Calculated properties

[r2SCAN] In diffusion within the Σ5 symmetric tilt grain boundary with (310) boundary plane and [001] tilt axis in fcc Cu (remark: this method missed its lab check): energy difference between substitutional In and the most stable state of In there = 0.00 eV, relative energy of the substitutional In–vacancy pair on Cu sites, referenced to the most stable In state there = 0.41 eV, energy of the In interstitial/interstitialcy relative to the lowest-energy In configuration there = 0.26 eV